First-principles data

monoclinic MoZrO5 (space group C2/c), (001) facet, outermost layer a half-occupied layer of Zr, subsurface O, from the bulk band edges; r2SCAN; E_vac − E_CBM: 5.56 eV
tetragonal Pd2La2O5 (space group P42/m), La-site Mg; r2SCAN with HSE06 band edges (remark: further charges may be stable); N_unpaired (q = 0): 1; N_unpaired (q = -1): 0.00
luzonite-type In0.75Ga0.25As (space group P-43m), (210) facet, outermost layer a half-occupied layer of InGa, subsurface As, from the bulk band edges; HSE06; E_vac − E_CBM: 4.41 eV
tetragonal ordered In0.5Ga0.5As (space group P-4m2), interstitial N (N(i)) diffusion, ordered zinc-blende, neutral charge state, unpaired electrons: 1; HSE06 (remark: In r2SCAN, at the highest saddle, a mostly filled level lies 0.45 eV above the host's conduction edge, so with that method's gap the defect may not hold this charge there); migration barrier within the (0 0 1) plane: 0.79 eV
YSi3N5 (space group P212121), Mg on Y's site, in the growth that favours it most; r2SCAN with HSE06 band edges (remark: further charges may be stable); formation energy with the Fermi level at midgap: 1.52 eV
monoclinic Bi2SrO4 (space group C2/m), O-site Cl, site multiplicity 4, Wyckoff letter i, coordinates 0.21, 0, 0.85; HSE06 (remark: further charges may be stable); ε(+/−) − E_v: 3.09 eV; E_c − ε(+/−): 0.69 eV
CuPt-ordered GaAlAs2 (space group R3m); r2SCAN with HSE06 band edges; p-type Fermi-level pinning energy relative to the valence band maximum: -0.52 eV; n-type Fermi-level limit below the conduction band edge: -0.33 eV
Ba3Mn2PtO9 (space group R-3m), (01-12) surface, ending in half a plane of O over Ba; r2SCAN+U; local moment on the manganese atoms nearest the surface: 2.40 Bohr magnetons